Calculated properties

## ZrTi2O [Cmmm]
PBEsol results
lowest optical phonon at the zone centre (negative if imaginary): 184.4 cm⁻¹

## 1T-PdSe2 [P-3m1], at 15 GPa
HSE12s results
density of states within about 0.2 eV of the Fermi level: 0.304 states/eV per atom
mean Fermi velocity: 6.386 10⁵ m/s

## PdIn2SnBi [P3m1]
r2SCAN results
density of states within about 0.2 eV of the Fermi level: 0.435 states/eV per atom

## Pt2B [Pnnm]
r2SCAN results
lowest optical phonon at the zone centre (negative if imaginary): 67.97 cm⁻¹